First-principles data

| Formula | Symmetry | Functional | Result |
|---|---|---|---|
| LaSiP | #63 | r²SCAN | main component V_zz of the EFG tensor at P 5.00 ×10²¹ V/m²; quadrupole asymmetry parameter for phosphorus 0.15 |
| Rb3Pb2PuS6 | C2/m | r2SCAN+rVV10 | main component V_zz of the EFG tensor at Pb -0.95 ×10²¹ V/m²; quadrupole asymmetry parameter for lead 0.05 |
| C7H7IN2O | #15 | r2SCAN+rVV10 | main component V_zz of the EFG tensor at O -14.3 ×10²¹ V/m²; quadrupole asymmetry parameter for oxygen 0.41; magnitude of e²qQ/h at the O site 8.87 MHz; highest pure quadrupole resonance frequency of oxygen 2.58 MHz; main component V_zz of the EFG tensor at I 106 ×10²¹ V/m²; quadrupole asymmetry parameter for iodine 0.05 |
| lanthanum yttrium phosphide LaY5P6 | #12 | r²SCAN | main component V_zz of the EFG tensor at La 0.14 ×10²¹ V/m²; quadrupole asymmetry parameter for lanthanum 0.66; magnitude of e²qQ/h at the La site 0.678 MHz; highest pure quadrupole resonance frequency of lanthanum 0.139 MHz |
| Na4BeAlSi4O12Cl | #82 | r²SCAN | main component V_zz of the EFG tensor at Si -2.99 ×10²¹ V/m²; quadrupole asymmetry parameter for silicon 0.70; main component V_zz of the EFG tensor at Cl 0.44 ×10²¹ V/m²; quadrupole asymmetry parameter for chlorine 0.00; magnitude of e²qQ/h at the Cl site 0.862 MHz; highest pure quadrupole resonance frequency of chlorine 0.431 MHz |
| SbAs3Se6 | #11 | r2SCAN+rVV10 | main component V_zz of the EFG tensor at Sb -13.5 ×10²¹ V/m²; quadrupole asymmetry parameter for antimony 0.53; magnitude of e²qQ/h at the Sb site 177 MHz; highest pure quadrupole resonance frequency of antimony 50.6 MHz |
| Mn-Pd-Al compound MnPd3Al4 | #123 | r²SCAN | main component V_zz of the EFG tensor at Mn 2.63 ×10²¹ V/m²; quadrupole asymmetry parameter for manganese 0.00; magnitude of e²qQ/h at the Mn site 21.0 MHz; highest pure quadrupole resonance frequency of manganese 6.29 MHz |
| Ba-Bi compound BaBi5 | #65 | r2SCAN+rVV10 | main component V_zz of the EFG tensor at Ba -4.12 ×10²¹ V/m²; quadrupole asymmetry parameter for barium 0.89; magnitude of e²qQ/h at the Ba site 23.5 MHz; highest pure quadrupole resonance frequency of barium 13.2 MHz |
| HoAlGe | Cmcm | r²SCAN | main component V_zz of the EFG tensor at Al -2.16 ×10²¹ V/m²; quadrupole asymmetry parameter for aluminum 0.28; magnitude of e²qQ/h at the Al site 7.67 MHz; highest pure quadrupole resonance frequency of aluminum 2.27 MHz; main component V_zz of the EFG tensor at Ge 6.24 ×10²¹ V/m²; quadrupole asymmetry parameter for germanium 0.41 |
| YMg2SnN | P4/mmm | r²SCAN | main component V_zz of the EFG tensor at Y -16.4 ×10²¹ V/m²; quadrupole asymmetry parameter for yttrium 0.00; main component V_zz of the EFG tensor at Mg -3.03 ×10²¹ V/m²; quadrupole asymmetry parameter for magnesium 0.35; magnitude of e²qQ/h at the Mg site 14.6 MHz; highest pure quadrupole resonance frequency of magnesium 4.27 MHz |
| Na6Zn(SO4)4·2H2O | #2 | r²SCAN | main component V_zz of the EFG tensor at Zn -4.71 ×10²¹ V/m²; quadrupole asymmetry parameter for zinc 0.15; magnitude of e²qQ/h at the Zn site 13.9 MHz; highest pure quadrupole resonance frequency of zinc 4.15 MHz |
| Bi2Cu2HfO4S2 | #139 | r²SCAN | main component V_zz of the EFG tensor at Bi -11.8 ×10²¹ V/m²; quadrupole asymmetry parameter for bismuth 0.00; magnitude of e²qQ/h at the Bi site 120 MHz; highest pure quadrupole resonance frequency of bismuth 20.0 MHz; main component V_zz of the EFG tensor at Cu -0.93 ×10²¹ V/m²; quadrupole asymmetry parameter for copper 0.00 |
| lanthanum palladium tin phosphide La2Pd4SnP3 | #115 | r²SCAN | main component V_zz of the EFG tensor at La -4.82 ×10²¹ V/m²; quadrupole asymmetry parameter for lanthanum 0.85; magnitude of e²qQ/h at the La site 24.0 MHz; highest pure quadrupole resonance frequency of lanthanum 4.75 MHz; main component V_zz of the EFG tensor at Sn -23.6 ×10²¹ V/m²; quadrupole asymmetry parameter for tin 0.00 |
| lead bismuth tantalum oxide PbBi2Ta2O9 | #63 | r²SCAN | main component V_zz of the EFG tensor at Pb 10.8 ×10²¹ V/m²; quadrupole asymmetry parameter for lead 0.99; main component V_zz of the EFG tensor at Bi -43.4 ×10²¹ V/m²; quadrupole asymmetry parameter for bismuth 0.18; magnitude of e²qQ/h at the Bi site 442 MHz; highest pure quadrupole resonance frequency of bismuth 73.5 MHz |
| C14H20N2O2 | #14 | r2SCAN+rVV10 | main component V_zz of the EFG tensor at O -18.8 ×10²¹ V/m²; quadrupole asymmetry parameter for oxygen 0.82; magnitude of e²qQ/h at the O site 11.6 MHz; highest pure quadrupole resonance frequency of oxygen 3.17 MHz; main component V_zz of the EFG tensor at N -10.8 ×10²¹ V/m²; quadrupole asymmetry parameter for nitrogen 0.04 |
| Hf3SiC | #63 | r²SCAN | main component V_zz of the EFG tensor at Si -0.83 ×10²¹ V/m²; quadrupole asymmetry parameter for silicon 0.68; main component V_zz of the EFG tensor at C -0.49 ×10²¹ V/m²; quadrupole asymmetry parameter for carbon 0.26 |